## zinc-blende cadmium(II) telluride in No. 216, hydrogen interstitial defect, charge +1, C3v symmetry, local vibrational mode: the highest of 2, mainly a stretch of Te-H
r²SCAN results
harmonic vibrational frequency: 2008 cm⁻¹
harmonic mode frequency ω (64-site supercell, Brillouin zone sampled at one point): 2018 cm⁻¹
wavenumber ν̃ in the harmonic approximation for ²H on the defect's H site: 1425 cm⁻¹

## gas-phase dissociative electron attachment e⁻ + Te(OH)(OiPr) → Te(OH)⁻ + OiPr
ωB97M-V//ωB97X-D3(BJ) results
remark: not checked against measurements
reaction threshold energy from thermochemistry at 0 K: 0.62 eV